Calculated properties

formula  symmetry  method  remark  energy of mixing from Nb2Ru and Nb2Ni in the I4/mmm structure [meV/atom]
Nb8NiRu3  C2/m  SG4  doubtful: the cell and its end members may not have kept one structure  55.32